formula, case, theory, remark, thermodynamically stable charge state for a Fermi energy at the VBM of single-layer WSe2 [e], ground-state defect charge q with εF at the monolayer WSe2 conduction-band minimum [e]
interstitial H near the interface of amorphous HfO2 on monolayer WSe2, "0.3 Å into the monolayer WSe2 from interface 1, bonded to 1 O at charge +1, bonded to 1 Hf at charge -1", HISS, one site in one model; shallow levels aren't counted; its depth differs with its charge, 1, -1